Calculated properties

We ran HSE06 on r²SCAN+rVV10 geometries on 5-layer WSe₂ with AbA CaC AbA CaC AbA stacking (sites lettered from the bottom, anions in capitals) (remark: not checked against measurements) and found that its mean on-site electrostatic potential of layer 2 with respect to that of layer 1 (layers labeled from the bottom) is 51.2 mV, its mean on-site electrostatic potential of layer 3 with respect to that of layer 2 (layers labeled from the bottom) is -43.7 mV, its mean on-site electrostatic potential of layer 4 with respect to that of layer 3 (layers labeled from the bottom) is 43.7 mV and its mean on-site electrostatic potential of layer 5 with respect to that of layer 4 (layers labeled from the bottom) is -51.2 mV.

When a 5-layer stack of BN in Ab Bc Ca Ac Cb stacking (sites lettered from the bottom, anions in capitals) is calculated with LDA (remark: not checked against measurements), the mean on-site electrostatic potential of layer 2 with respect to that of layer 1 (layers labeled from the bottom) is 163.6 mV, the mean on-site electrostatic potential of layer 3 with respect to that of layer 2 (layers labeled from the bottom) is 145.7 mV, the mean on-site electrostatic potential of layer 4 with respect to that of layer 3 (layers labeled from the bottom) is 7.0 mV and the mean on-site electrostatic potential of layer 5 with respect to that of layer 4 (layers labeled from the bottom) is 129.4 mV.